Simulation summary

TiVP in P6̄2m by DFT (r2SCAN) → atomic volume 13.4 Å3/atom
Al4NAs2Sb in I-4 by PET-OMAD-S (machine-learned potential) → atomic volume 20.1 Å3/atom
Cs₄Cd₂SnSi in Amm2 by DFT-PBEsol → atomic volume 41.5 Å3/atom
B₅P₂AsBi₂ in C2, at 5 gigapascals by PET-OMat-S (machine-learned potential) → atomic volume 14.7 Å3/atom